## ZrSiO4 (I41/amd), F on O's site next to P on Si's site, charge +1, spin 1/2, about Cs symmetry, nucleus: Si with 4 O at 1.63 to 1.65 Å, 2.72 Å from the atom with the most spin
r²SCAN on HSE06 geometries results
remark: this charge is never the stable one; the isotropic part lacks core polarization
isotropic ²⁹Si hyperfine coupling a: 17.4 MHz
axial ²⁹Si hyperfine coupling b (A∥ = a + 2b): -0.87 MHz

## o-HfO$_2$ (No. 29), substitutional Si on the Hf site complexed with substitutional Mg on the Hf site, charge -3, spin 1/2, about C1 symmetry, nucleus: Si with 3 O at 1.67 to 1.70 Å, part of the defect and with the most spin
r²SCAN on HSE06 geometries results
remark: the electron may be partly the host's own; the isotropic part lacks core polarization
isotropic ²⁹Si hyperfine coupling a: -1601 MHz
axial ²⁹Si hyperfine coupling b (A∥ = a + 2b): -59.7 MHz

## diamond cubic Si (Fd-3m), Se on Si's site next to Sn on Si's site, charge +1, spin 1/2, about C3v symmetry, nucleus: Si with 4 Si at 2.36 Å, 5.81 Å from the atom with the most spin, mean of 6 alike
DD-PBE0 on HSE06 geometries results
remark: probably depends on the cell's size; the isotropic part lacks core polarization
isotropic ²⁹Si hyperfine coupling a: -16.1 MHz
axial ²⁹Si hyperfine coupling b (A∥ = a + 2b): -0.49 MHz

## 4H-SiC, substitutional Sc on the Si site complexed with substitutional Sc on the Si site, 4H polytype, charge -1, spin 1/2, on the quasi-cubic site of Si and the quasi-cubic site of Si, about C1 symmetry, nucleus: Si with 4 C at 1.81 to 1.89 Å, 1.81 Å from the atom with the most spin, mean of 2 alike
DD-PBE0 on HSE06 geometries results
remark: the isotropic part lacks core polarization
isotropic ²⁹Si hyperfine coupling a: 25.2 MHz
axial ²⁹Si hyperfine coupling b (A∥ = a + 2b): 0.37 MHz

## zinc-blende SiGe, substitutional Zn on the Si site, an ordered alloy, charge -1, spin 1/2, about Cs symmetry, nucleus: Si with 4 Ge at 2.40 to 2.41 Å, 6.08 Å from the atom with the most spin
PBEsol on HSE06 geometries results
remark: probably depends on the cell's size; the isotropic part lacks core polarization
isotropic ²⁹Si hyperfine coupling a: -6.26 MHz
axial ²⁹Si hyperfine coupling b (A∥ = a + 2b): -2.96 MHz

## c-BN, N vacancy defect complexed with substitutional Si on the B site, charge -1, spin 1/2, about C1 symmetry, nucleus: Si with 3 N at 1.89 to 1.97 Å and 3 B at 2.00 to 2.14 Å, part of the defect, 2.14 Å from the atom with the most spin
r²SCAN on HSE06 geometries results
remark: the isotropic part lacks core polarization
isotropic ²⁹Si hyperfine coupling a: 29.8 MHz
axial ²⁹Si hyperfine coupling b (A∥ = a + 2b): -30.7 MHz

## sinoite (Si$_2$N$_2$O), substitutional Sc on the Si site, charge +1, spin 1, about C1 symmetry, nucleus: Si with 1 O at 1.61 Å and 3 N at 1.70 to 1.73 Å, 3.36 Å from the atom with the most spin
r²SCAN on HSE06 geometries results
remark: the isotropic part lacks core polarization
isotropic ²⁹Si hyperfine coupling a: 12.6 MHz
axial ²⁹Si hyperfine coupling b (A∥ = a + 2b): 0.21 MHz

## low quartz (SiO$_2$), substitutional Tc on the Si site, charge +1, spin 1, about C2 symmetry, nucleus: Si with 4 O at 1.59 to 1.66 Å, 3.23 Å from the atom with the most spin, mean of 2 alike
r²SCAN on HSE06 geometries results
remark: the isotropic part lacks core polarization
isotropic ²⁹Si hyperfine coupling a: -7.18 MHz
axial ²⁹Si hyperfine coupling b (A∥ = a + 2b): -1.00 MHz

## β-Si$_3$N$_4$ (No. 176), substitutional P on the Si site complexed with substitutional Ge on the Si site, charge 0, spin 1/2, about C1 symmetry, nucleus: Si with 4 N at 1.66 to 1.74 Å, 2.99 Å from the atom with the most spin
HSE results
remark: this charge is never the stable one; the isotropic part lacks core polarization
isotropic ²⁹Si hyperfine coupling a: -42.0 MHz
axial ²⁹Si hyperfine coupling b (A∥ = a + 2b): -3.98 MHz